Calculated properties

## Mg-Ni-Sn compound MgNi₄Sn₆ [#121]
r2SCAN results
mean Bader basin volume (Mg): 7.3 Å³
mean Bader basin volume (Ni): 15.1 Å³
mean Bader basin volume (Sn): 23.7 Å³

## RbNi2F6 [Fd-3m]
r2SCAN+U results
absorption of a small sphere in water (400 to 700 nm): 6.1 μm²/μm³
absorption of a small sphere in water (700 to 1350 nm): 24 μm²/μm³

## Ag₁₂Sb₄S₁₃ [#217]
r2SCAN results
nearest neighbours (Sb–S): 2.44 Å
nearest neighbours (Ag–S): 2.47 Å

## beta-cobalt oxide hydroxide
HSE06 results
calculated least direct gap: 4.19 eV
calculated band gap with spin-orbit coupling: 4.03 eV